First-principles data

[ωB97M-V/C-PCM//B3LYP-D4] hydrolysis of the Si–Br bond in Si(SiH₃)₃–Br (a cluster model of halogen-etched silicon) in aqueous solution, +4 explicit H2O, pure H2O, associative (remark: this method missed its lab check; in ωB97M-V/SMD it lies below a neighboring minimum, so is no barrier from that side): Gibbs energy of the second transition state relative to the separated reactants (Si-Br breaks and H transfer, 25 °C) = 11.5 kJ/mol
[r2SCAN + transition-state theory with a kT/h prefactor] regular O site near the Si₄O₅N₂/Si(001) interface, 0.6 Å into the Si from interface 2, total charge +1, reaction: H in a bond of the channel → H on the interface's O (remark: one path at one site in one model; an end point may not be fully relaxed; not checked against measurements): log10 of the zero-point-corrected reverse rate per second (at 125 °C) = -2.7, log10 of the zero-point-corrected reverse rate per second (at 400 °C) = 3.9
[r2SCAN meta-GGA] wurtzite gallium nitride, gallium-site indium neighboring a gallium self-interstitial (In_Ga–Gaᵢ), defect charge of +1: Bader charge of N (one atom 0.2 Å from the defect's centre) = -1.64 e, Bader charge of Ga (one atom 1.9 Å from the defect's centre) = 1.57 e, Bader charge of Ga (one atom 2.1 Å from the defect's centre, the lower in value of 2 sorts there) = 0.81 e, Bader charge of Ga (mean over 2 atoms 2.1 Å from the defect's centre, the higher in value of 2 sorts there) = 1.60 e, Bader charge of N (one atom 3.0 Å from the defect's centre) = -1.64 e, Bader charge of N (mean over 2 atoms 3.2 Å from the defect's centre) = -1.62 e
[r2SCAN on HSE06 geometries] hexagonal lanthana, lanthanum-site copper (CuLa), charge -1, spin 1/2, about Cs symmetry, nucleus: O with 1 Cu at 1.93 Å and 3 La at 2.37 to 2.49 Å, 1.93 Å from the atom with the most spin, mean of 2 alike (remark: in a test radical the isotropic part was over 25% off the all-electron value): isotropic ¹⁷O hyperfine coupling a = -33.7 MHz, axial ¹⁷O hyperfine coupling b (A∥ = a + 2b) = -13.7 MHz